Computed values

crystal  symmetry  system  functional  remark  result
Mo3Fe3Al2C2  P-4m2  -  r²SCAN  -  average DOS within approximately ±0.4 eV of the Fermi level 0.692 states/eV per atom; spin polarisation in the vicinity of the Fermi level -27.24 %; largest atomic spin magnetic moment 2.416 μB
ordered Sn0.25Ge0.75  Fmm2  neutral Sn monovacancy (V_Sn), calculated in a cell of 32 atoms  r²SCAN  -  average DOS within approximately ±0.4 eV of the Fermi level 0.211 states/eV per atom
FeBr2  -  two-dimensional (2D) nanosheet  GGA-PBEsol  -  average DOS within approximately ±0.4 eV of the Fermi level 0.839 states/eV per atom; spin polarisation in the vicinity of the Fermi level -99.01 %; largest atomic spin magnetic moment 3.368 μB
ZrTi2N3  C2/c  -  DFT-LDA  -  average DOS within approximately ±0.4 eV of the Fermi level 0.398 states/eV per atom
PtNiSi2  P4mm  neutral Pt monovacancy (V_Pt), calculated in a cell of 32 atoms  WC  -  average DOS within approximately ±0.4 eV of the Fermi level 0.280 states/eV per atom
WTe2  -  two-dimensional (2D) nanosheet  r2SCAN+rVV10  -  average DOS within approximately ±0.4 eV of the Fermi level 0.174 states/eV per atom
TaNb2N3  P21/m  substitutional F impurity at the N site (F_N) (next to 3 Nb and 3 Ta), doped with 8.33% fluorine  GGA-PBE  -  average DOS within approximately ±0.4 eV of the Fermi level 0.411 states/eV per atom
SbNbS4  P-6m2  substitutional Br impurity at the S site (Br_S) (next to 3 Sb), 1 out of 16  GGA-PBE  doubtful  average DOS within approximately ±0.4 eV of the Fermi level 0.538 states/eV per atom
kotulskite (PdTe)  P63/mmc  Au substituting for Pd, 1 in 16  WC  -  average DOS within approximately ±0.4 eV of the Fermi level 0.508 states/eV per atom
CrTi2ZrN4  P1  substitutional Ru impurity at the Ti site (Ru_Ti) (site 2 of 2), 1 out of 8  GGA-PBEsol  -  average DOS within approximately ±0.4 eV of the Fermi level 0.334 states/eV per atom; spin polarisation in the vicinity of the Fermi level -25.04 %; total spin moment per cell 4.126 μB; largest atomic spin magnetic moment 1.589 μB
TiV3Al2C2  P3m1  substitutional Ga impurity at the Al site (Ga_Al) (next to 6 Al and 6 V), 1 out of 8  DFT-LDA  -  average DOS within approximately ±0.4 eV of the Fermi level 0.507 states/eV per atom
BaFe2PbO6  P4/mmm  -  r²SCAN  -  average DOS within approximately ±0.4 eV of the Fermi level 0.199 states/eV per atom; spin polarisation in the vicinity of the Fermi level 20.84 %; largest atomic spin magnetic moment 3.373 μB
PtAuIn4  R-3m  neutral Au monovacancy (V_Au), calculated in a cell of 24 atoms  DFT-LDA  -  average DOS within approximately ±0.4 eV of the Fermi level 0.409 states/eV per atom
Mg  Fm-3m  Sn substituting for Mg, 1 in 27  revTPSS  doubtful: the k-mesh, or the interpolation on it, may be too coarse  average DOS within approximately ±0.4 eV of the Fermi level 0.409 states/eV per atom
Ba2YTi3O8  P4/mmm  neutral Ti monovacancy (V_Ti) (5-fold site), calculated in a cell of 28 atoms  GGA-PBE  -  average DOS within approximately ±0.4 eV of the Fermi level 0.277 states/eV per atom
PdCu4Al4Sn  Cm  neutral native Sn interstitial (Sn_i), calculated in a cell of 30 atoms  GGA-PBEsol  -  average DOS within approximately ±0.4 eV of the Fermi level 0.274 states/eV per atom
TiW3Ge8  Pm  -  PBE+rVV10L  -  average DOS within approximately ±0.4 eV of the Fermi level 0.330 states/eV per atom
Sn6Ge3Si5  P1  Al substituting for Sn (site 5 of 6), 1 in 12  GGA-PBEsol  doubtful  average DOS within approximately ±0.4 eV of the Fermi level 0.117 states/eV per atom
Cu2Sb  P4/nmm  -  r²SCAN  -  average DOS within approximately ±0.4 eV of the Fermi level 0.280 states/eV per atom
Si7C  P-43m  -  r²SCAN  -  average DOS within approximately ±0.4 eV of the Fermi level 0.051 states/eV per atom
Hf2GaSb3  P-4m2  neutral Hf monovacancy (V_Hf), calculated in a cell of 24 atoms  r²SCAN  -  average DOS within approximately ±0.4 eV of the Fermi level 0.400 states/eV per atom
WZrS2Te2  P-6m2  -  rev-vdW-DF2  -  average DOS within approximately ±0.4 eV of the Fermi level 0.519 states/eV per atom
TaMoO4  P-6m2  Ga substituting for Mo, 1 in 4  rev-vdW-DF2  doubtful  average DOS within approximately ±0.4 eV of the Fermi level 0.481 states/eV per atom
Ni8MgMn3Sn4  Pm-3m  -  GGA-PBEsol  -  average DOS within approximately ±0.4 eV of the Fermi level 0.615 states/eV per atom; spin polarisation in the vicinity of the Fermi level -18.22 %; largest atomic spin magnetic moment 3.513 μB
PdAu7  Fm-3m  -  GGA-PBEsol  -  average DOS within approximately ±0.4 eV of the Fermi level 0.291 states/eV per atom; frequency of the highest optical mode at Γ in the computed cell 167.9 cm-1; enthalpy of mixing ΔH_mix with respect to pure Fm-3m gold and Fm-3m palladium -44.66 meV atom⁻¹
Zn2Al5  C2/m  neutral Al monovacancy (V_Al) (next to 10 Al and 2 Zn), calculated in a cell of 35 atoms  DFT-LDA  -  average DOS within approximately ±0.4 eV of the Fermi level 0.381 states/eV per atom
ordered Sn0.375Si0.625  P1  neutral Si-on-Sn antisite (Si_Sn) (next to 1 Si and 3 Sn), calculated in a cell of 32 atoms  r²SCAN  -  average DOS within approximately ±0.4 eV of the Fermi level 0.100 states/eV per atom
Al8C3Si3  P1  neutral native Si interstitial (Si_i), calculated in a cell of 28 atoms  PW91  -  average DOS within approximately ±0.4 eV of the Fermi level 0.242 states/eV per atom
Hf3S2Se3Te  P3m1  substitutional P impurity at the S site (P_S) (site 2 of 2), 1 out of 8  optB88-vdW  doubtful: the average over energy may be far from the value at the Fermi level itself, and can even change the other way  average DOS within approximately ±0.4 eV of the Fermi level 0.171 states/eV per atom
NbW2C2N  P3m1  neutral native C interstitial (C_i), calculated in a cell of 24 atoms  GGA-PBEsol  -  average DOS within approximately ±0.4 eV of the Fermi level 0.225 states/eV per atom
MoRu2Co  P4/mmm  substitutional Ti impurity at the Mo site (Ti_Mo), doped with 25% titanium  AM05  -  average DOS within approximately ±0.4 eV of the Fermi level 0.939 states/eV per atom
Nb3Ga2  P4/mbm  Sc substituting for Nb (4-fold site), 1 in 18  GGA-PBE  -  average DOS within approximately ±0.4 eV of the Fermi level 0.501 states/eV per atom